aqueous cleavage of the Si-O bond of Si(SiH3)3-OH (a cluster model of silicon) by HF2⁻, 3 added explicit waters, c(etchant) = 1 mol/L, along the associative path by PBE0-D3(BJ)/SMD//B3LYP-D4 (remark: this method missed its lab check) -> Gibbs energy of the reactant complex relative to the separated reactants (25 °C) 18.5 kJ/mol, Gibbs energy of the first transition state relative to the separated reactants (Si-F forms and 2 H transfers, 25 °C) 59.2 kJ/mol, Gibbs energy of the intermediate relative to the separated reactants (adduct, 25 °C) 49.7 kJ/mol, Gibbs energy of the product complex relative to the separated reactants (25 °C) 14.2 kJ/mol
gas-phase dissociation Hf(SiMe3)(OMe)3⁺ → Hf(OMe)3 + SiMe3⁺ by ωB97M-V//ωB97X-D3(BJ) (remark: not checked against measurements) -> dissociation energy at 0 K 1.88 eV
Cl substituting for Si at the metastable form of the coincidence interface of C54 TiSi2(001) with N-terminated wurtzite AlN(000-1), interfacial area of 0.79 nm² per solute, 4:9 surface-cell matching, rotated 0.1°, strains of 2.5% and 1.9% applied to AlN, a the shortest and c the longest lattice axis by RPBE (remark: the same calculation in r2SCAN missed its lab check; an idealized interface, with no sites tried inside the AlN; the clean interface may be only metastable; the conductor would break within itself first) -> Rice-Wang change in the work of separation per solute atom (negative if embrittling) (solute on the TiSi2 fracture surface) -1.75 eV
diamond cubic silicon, C_Si-N_i complex, charge 0, spin 1/2, about C1 symmetry, nucleus: Si with 4 Si at 2.35 to 2.37 Å, 5.09 Å from the atom with the most spin by DD-PBE0 on HSE06 geometries -> net spin on the atom (in its Voronoi cell) 0.018 electrons
electron-attachment-induced dissociation of gaseous AlI into Al⁻ and a neutral iodine atom by B2GP-PLYP-D3(BJ)//ωB97X-D3(BJ) (remark: not checked against measurements) -> thermochemical threshold energy at 0 K 3.40 eV
the reaction Hf(HN(CH3)2)(N(CH3)2)2(NH)* → Hf(N(CH3)2)2(NH)* + HN(CH3)2* on Hf/N-terminated HfN(100) by harmonic transition-state theory on rev-vdW-DF2 (remark: this method missed its lab check on barriers; the program warned about an electronic state) -> log10 of the forward rate constant in s⁻¹ (200 °C) 1.5, log10 of the forward rate constant in s⁻¹ (300 °C) 3.5, log10 of the forward rate constant in s⁻¹ (400 °C) 4.9, log10 of the backward rate constant in s⁻¹ (300 °C, per site at unit coverages) 3.7
Si0.5Ge0.5(100)-(2×1), with one F on each dimer atom, etch step (*GeF)(*Si)2SiF + HF(g) → (*Si)2SiF2 + *GeHF (HF breaking the Si-Ge dimer bond), at the Si that starts bonded to F at 1.60, Si at 2.35, Si at 2.36 and Ge at 2.47 Å, whose 2.47 Å bond breaks, 1.22 nm² cell by HSE06-D3(BJ)//r2SCAN+rVV10 with a ωB97M-V cluster correction (remark: r2SCAN+rVV10 missed its lab check on barriers; one random arrangement of the alloy) -> activation barrier (from the adsorbed state) 1.36 eV, transition-state energy (relative to the separated reactants) 0.95 eV, reverse barrier 2.70 eV
adlayer of Me-amd on Ni/Si-terminated NiSi(010) (axes b < a < c), 1.16 nm² cell, Me-amd: N,N'-dimethylacetamidinate by RPBE//rev-vdW-DF2 (remark: not checked against measurements) -> mean formation energy per adsorbate (0.9 per nm², against CH4(g), NH3(g) and H2(g)) 4.25 eV, mean formation energy per adsorbate (1.7 per nm², against CH4(g), NH3(g) and H2(g)) 4.42 eV, mean formation energy per adsorbate (2.6 per nm², against CH4(g), NH3(g) and H2(g)) 4.75 eV, mean formation energy per adsorbate (3.5 per nm², against CH4(g), NH3(g) and H2(g)) 5.29 eV
gas-phase electron-impact dissociative ionization HfF2 + e⁻ → F⁺ + HfF + 2e⁻ by CCSD(T)//ωB97X-D3(BJ) (remark: not checked against measurements; the spin-orbit correction may lower a closed shell slightly too much) -> thermochemical threshold energy at 0 K 24.13 eV
free pair of neutral oxygen and thallium atoms, lowest potential curve found, separated-atom asymptote set to zero by scalar-relativistic MP2 (remark: not checked against measurements; lacks spin-orbit coupling, which matters here) -> interaction energy (1.4 Å apart) 6.437 eV, interaction energy (1.5 Å apart) 1.968 eV, interaction energy (1.6 Å apart) -0.557 eV, interaction energy (1.8 Å apart) -2.585 eV
NH2/NH-terminated amorphous Si3N4 (4.3 NH2/nm², 4.3 NH/nm²), reaction NH2* + imidazole → N2C3H3* + NH3, at a gas pressure of 10 Pa, in a 1.16 nm² simulation cell by transition-state theory on ωB97M-V//r2SCAN+rVV10 (remark: r2SCAN+rVV10 missed its lab check on sticking probabilities; its edge-sharing tetrahedra may be unusually reactive; one patch of a glass that a learned potential made; other bonds change too; the slab has a lower form; with estimated vibrations) -> log10 of the net rate per site in s⁻¹, ignoring competing reactions (150 °C) -10.0, log10 of the net rate per site in s⁻¹, ignoring competing reactions (250 °C) -8.2, log10 of the net rate per site in s⁻¹, ignoring competing reactions (350 °C) -7.0, log10 of the net rate per site in s⁻¹, ignoring competing reactions (450 °C) -6.1
aqueous oxidation of the Si-Si bond of SiF-Si across the dimer of a nine-atom cage cut from Si(100) and capped with H (a cluster model of silicon) by peracetic acid, reactants plus 3 explicit H2O, etchant conc. 1 M, multistep oxidative route by ωB97M-V/C-PCM//B3LYP-D4 (remark: this method missed its lab check) -> Gibbs energy of the reactant complex relative to the separated reactants (25 °C) 31.0 kJ/mol, Gibbs energy of the first transition state relative to the separated reactants (Si-O forms and H transfer, 25 °C) 77.3 kJ/mol, Gibbs energy of the intermediate relative to the separated reactants (adduct, 25 °C) 77.9 kJ/mol, Gibbs energy of the second transition state relative to the separated reactants (Si-O forms, Si-Si breaks, O-O breaks and 2 H transfers, 25 °C) 85.4 kJ/mol, Gibbs energy of the product complex relative to the separated reactants (25 °C) -484.2 kJ/mol